DFT results

When SiGe (F-43m) with V on 3.12% of the Ge sites (7.3×10²⁰ cm⁻³) (ordered alloy, periodic array of neutral dopants, at the undoped r2SCAN lattice, no spin-orbit coupling) is calculated with HSE06 on r2SCAN geometries (remark: not checked against measurements), the centroid of the lowest majority-spin V d-derived conduction-band level above the VBM is 1.29 eV, the bottom of the lowest V d level in the majority-spin channel of the conduction band, relative to the valence band maximum is 1.29 eV, the top of the lowest majority-spin V d level in the conduction band above the valence band edge is 1.29 eV, the occupancy of the lowest majority-spin V d level in the conduction band is 0.0 % and the share on V of the lowest majority-spin V d level in the conduction band is 53 %.
When W on Hf's site next to a vacancy of O in monoclinic HfO2 (P21/c) (on the O site with 4 Hf neighbours at a mean 2.20 Å, net spin 1 μB at charge +1 and 2 μB at charge 0) is calculated with HSE06 + one-dimensional multiphonon theory (remark: other routes probably dominate; such values missed their lab check badly, and real capture can be far faster), the direct non-radiative multiphonon capture cross-section for electrons at 300 K, defect initially in charge state +1 is 2.3e-18 cm², the direct non-radiative multiphonon capture cross-section for electrons at 150 K, defect initially in charge state +1 is 1.2e-18 cm², the direct non-radiative multiphonon capture cross-section for electrons at 450 K, defect initially in charge state +1 is 6e-18 cm², the electron capture coefficient C<sub>n</sub> at 300 K by direct multiphonon capture, initial charge state +1 is 2.1e-11 cm³/s and the E<sub>a</sub> of the electron capture cross section around 300 K, defect initially in charge state +1 is 0.05 eV.
We ran RPBE on a single W adatom on Rh(111) covered by one pseudomorphic Ir layer (remark: not checked against measurements; the added element's arrangement is assumed) and found that its E<sub>d</sub> (hopping, easiest direction) is 0.579 eV.
We ran r2SCAN meta-GGA on an O atom (bonded to 1 In and 2 Zn; 3.10 Å from the defect) at an O vacancy with one H 3.0 Å away (charge -1; as H on metal; the missing O was bonded to 2 In and 1 Zn; the metals nearest to the vacant site are In at 1.4 Å, In at 2.4 Å, Zn at 2.6 Å, Ga at 3.1 Å and In at 3.7 Å) in reduced-density amorphous InGaZnO<sub>4</sub> (ρ = 4.75 g cm⁻³) (remark: such values missed their lab check; a learned potential made the glass; metals trap two of the electrons, and in HSE06 such forms are almost never as stable as charge +1) and found that its C_Q (e²qQ/h) of ¹⁷O is 4.80 MHz and its quadrupolar asymmetry parameter η<sub>Q</sub> is 0.53.
When a single Si adatom on W(100) is calculated with transition-state theory on RPBE with r2SCAN+rVV10's prefactor (remark: the same calculation in r2SCAN+rVV10 missed its lab check on barriers), the Γ<sub>hop</sub> per path in the easiest direction at 25 °C is 6.3e-20 s⁻¹, the Γ<sub>hop</sub> per path in the easiest direction at 100 °C is 1.8e-13 s⁻¹, the Γ<sub>hop</sub> per path in the easiest direction at 250 °C is 4.4e-06 s⁻¹ and the Γ<sub>hop</sub> per path in the easiest direction at 400 °C is 0.054 s⁻¹.
When Ir(CH<sub>2</sub>CHCH<sub>2</sub>)<sub>3</sub>* → Ir(CH<sub>2</sub>CHCH<sub>2</sub>)<sub>2</sub>(CH<sub>2</sub>CHCH)* + H* on Ir(211) precovered with 7.7 CO/nm² (periodic surface cell of 1.82 square nanometres) is calculated with rev-vdW-DF2 (remark: this method missed its lab check on clean surfaces' barriers; any barrier to entering the layer is left out), the transition-state energy referenced to the vapour-phase reactant is -1.76 eV.
We ran r2SCAN meta-GGA on an In atom (bonded to 6 O; to 5 O without the defect; 3.92 Å from the defect) at an O vacancy holding two H (charge +2; as one H on metal and a hydroxyl; the missing O was bonded to 4 In; nearest metals In at 2.2 Å, In at 2.2 Å, In at 2.2 Å, In at 2.7 Å and In at 3.8 Å) in amorphous In-Ga oxide (In:Ga = 3:1) (remark: such values missed their lab check, which had only other elements; a learned potential made the glass; the sign means little, as η is near 1) and found that its quadrupole coupling constant C_Q of ¹¹⁵In is 299 MHz and its quadrupolar asymmetry parameter η<sub>Q</sub> is 1.
When an O atom (bonded to 2 In and 2 Zn; 3.96 Å from the defect) at an O vacancy with two H 4.1 and 4.2 Å away (charge 0; as two H on metals; the missing O was bonded to 4 In; the metals nearest to the vacant site are In at 2.3 Å, In at 2.6 Å, In at 2.6 Å, In at 2.8 Å and Zn at 3.0 Å) in amorphous In-Zn oxide (In:Zn = 1:2) is calculated with LAK on r2SCAN geometries (remark: such values missed their lab check; a learned potential made the glass), the C_Q (e²qQ/h) of ¹⁷O is -2.41 MHz.